{"compound": "H2 Li1 O2 P1", "space_group": "C2/m", "method": "HSE06@PBE", "calculated lowest direct band-gap energy E_dir [eV]": 6.782}
{"compound": "Cs1 F3 Tl1", "space_group": "Fm3̄m", "method": "HSE06@PBE", "calculated lowest direct band-gap energy E_dir [eV]": 3.326}
{"compound": "Al1 O3 Sb1", "space_group": "P4mm", "system": "pressure: 1 GPa", "method": "HSE06@PBE", "calculated lowest direct band-gap energy E_dir [eV]": 2.964}
{"compound": "BaS (barium sulphide)", "space_group": "P6₃/mmc", "system": "+2.4% strain along [11̄00], no Poisson relaxation", "method": "HSE06@PBE", "calculated lowest direct band-gap energy E_dir [eV]": 3.367, "observed": "unstrained BaS (NaCl structure, Fm-3m): smallest direct gap 3.94 eV (2 K, at X)"}